Crystal & Symmetry & Case & Theory & Remark & Result \\
\hline
Hf1 O2 & Pca2$_{1}$ & Y–Si defect pair (YHf–SiHf) & PBE0 & - & binding energy (positive if they attract) (Si_Hf(+1) + Y_Hf(-1) → Si_Hf–Y_Hf(0)) 0.43 eV; binding energy (positive if they attract) (Si_Hf(0) + Y_Hf(-1) → Si_Hf–Y_Hf(-1)) 0.35 eV; binding energy (positive if they attract) (Si_Hf(-2) + Y_Hf(-1) → Si_Hf–Y_Hf(-3)) -0.08 eV \\
alpha-quartz SiO$_{2}$ & P3$_{2}$21 & H–H defect pair (H$_\text{i}$–H$_\text{i}$) & DFT-r2SCAN & - & binding energy (positive if they attract) (H_i(-1) + H_i(+1) → H_i–H_i(0)) 3.77 eV \\
Hf1 O4 Zr1 & Pc & Al–Al defect pair (AlZr–AlZr), ordered alloy phase & DFT-r2SCAN & - & binding energy (positive if they attract) (Al_Zr(-1) + Al_Zr(-1) → Al_Zr–Al_Zr(-2)) 0.17 eV \\
C & Fd-3m & H–Si defect pair (H$_\text{i}$–Si$_\text{C}$) & DFT-HSE06 & Si_C–H_i(0) is lower with its parts further apart & binding energy (positive if they attract) (Si_C(0) + H_i(0) → Si_C–H_i(0)) -0.28 eV \\